Task: estimate the r2SCAN+rVV10 result for Ba2SrCaSb2O [Immm].
Answer: electron DOS mass mde 0.27 m₀, 300 K effective density of conduction-band states NC 3.6e+18 cm⁻³, gap to the next-higher conduction band 0.96 eV, effective mass of a hole (m*h) 0.27 m₀, valence band DOS mass 0.50 m₀ and effective DOS Nv (T = 300 K) 8.8e+18 cm⁻³

Task: estimate the DFT (r2SCAN) result for vanadium dioxyfluoride [P2_12_12_1, orthorhombic].
Answer: V 3d orbital occupancy per atom 2.8, occupied V 3d band centre relative to the VBM -3.36 eV, O 2p orbital occupancy per atom 4.7, occupied O 2p band centre relative to the VBM -2.20 eV, F 2p orbital occupancy per atom 5.5 and occupied F 2p band centre relative to the VBM -2.54 eV

Task: estimate the DFT (r2SCAN) result for Ti6Zn5In [Immm].
Answer: nearest-neighbour Ti–Zn distance 2.74 Å, NN Zn–Zn separation 2.76 Å and nearest-neighbour Zn–In distance 2.83 Å

Task: estimate the DFT (r2SCAN) result for YHf2Ga9 [P4/mmm, tetragonal].
Answer: mean atomic volume 18 A^3/atom

Q: What does DFT (r2SCAN) give for Mg4Zn3Ga [R-3m]?
A: The unscreened Drude plasma frequency ħω_p is 8.61 eV, the smallest principal value of unscreened ħω_p is 8.55 eV, the lowest plasmon frequency is 12.34 eV, the plasmonic figure of merit −ε′/ε″ at 633 nm is 3.4, the solar absorptivity of the opaque material is 14 % and the light transmittance τv of a 10 nm layer is 29 %.

Task: estimate the DFT (r2SCAN) result for Zr12Al3Sb [Pmmm, orthorhombic].
Answer: mean atomic volume 22 A^3/atom

Q: What does hybrid DFT (HSE06) give for Ba2CuO3 [Immm, orthorhombic]?
A: The calculated direct band gap is 3.08 eV.

Q: What does DFT (r2SCAN) give for CrFe7 [I4/mmm, tetragonal]?
A: The interband ε2 at 0.5 eV is 74, the interband ε2 at 0.75 eV is 60, the interband ε2 at 1 eV is 48, the interband ε2 at 1.25 eV is 42, the interband ε2 at 1.5 eV is 36 and the interband ε2 at 2 eV is 29.